| Compound | Symmetry | Case | Theory | Remark | Activation energy for migration in three dimensions [eV] |
|---|---|---|---|---|---|
| NbN | P-6m2 | Nb migration by the vacancy mechanism, self-diffusion | PBEsol on r2SCAN geometries | not checked against measurements; activation energies built on it missed their lab check | 3.16 |